Simulation summary

RPBE ΔSCF on r2SCAN+rVV10 geometries gives a surface Pd atom (bonded to 9 Pd, and to N and Si of the adsorbate; 0.1 Å above the adsorbate-free surface's top heavy atom) beside reacted SiH(NMe2)3 (split into C6H18N3Si (on Pd) and H (on Pd)) on clean (111) surface of palladium (adsorption density 0.95 nm⁻²) (remark: its lab check passed, but had no case like this; other products may be lower) a Pd 3d5/2 binding energy (referenced to the Fermi level, calibrated to one measured line) of 335.50 eV and a XPS chemical shift of Pd 3d5/2 from the substrate component of 0.41 eV.